{"compound": "Au4 cluster on Ti(0001)", "system": "lowest heaped or upright form", "method": "PBEsol", "remark": "the program warned about an electronic state; the slab's magnetism may be an artefact", "min. d(Au–Au), intracluster [Å]": 2.74, "closest contact with a surface Ti atom [Å]": 2.60, "m_s of the cluster (Hirshfeld, net) [μ_B]": 0.0, "cluster–support adhesion energy, E_adh (gas-phase cluster fixed in the adsorbed geometry as reference, positive for binding) [eV]": 11.44}
{"compound": "6-atom gold nucleus on α-cristobalite SiO2(101) bearing 4.9 single (non-geminal) silanols per nm²", "system": "lowest flat-lying form", "method": "r²SCAN+rVV10", "remark": "the flat form isn't level", "min. d(Au–Au), intracluster [Å]": 2.59, "closest contact with a surface H atom [Å]": 2.30, "total Bader charge of the cluster [e]": 0.02, "m_s of the cluster (Hirshfeld, net) [μ_B]": 0.0, "cluster–support adhesion energy, E_adh (gas-phase cluster fixed in the adsorbed geometry as reference, positive for binding) [eV]": 1.89}